Calculated properties

| crystal | system | functional | remark | EB(N 1s) (adsorbate-free surface E_vac = 0, calibrated to one experimental line) [eV] | N 1s relative binding energy (substrate line set to zero) [eV] | initial-state contribution to the N 1s core-level shift relative to the substrate peak [eV] | relaxation contribution to the N 1s chemical shift with respect to the substrate peak [eV] |
|---|---|---|---|---|---|---|---|
| bare (0001) β-Si3N4 | surface N atom (bonded to 2 Si, and to Si of the adsorbate; 0.2 Å below the adsorbate-free surface's top heavy atom; N-Si 1.73 to 1.74 Å, N-adsorbate Si 1.76 Å) beside reacted Si2H6 (split into SiH2 (on N and Si), H (on Si) and SiH3 (on N and Si)), at a coverage of 0.67/nm² | r2SCAN ΔSCF on r2SCAN+rVV10 geometries | its lab check passed, but had no case like this; the surface is metastable, as it has a lower form; other products may be lower | 402.98 | 0.35 | 0.28 | 0.07 |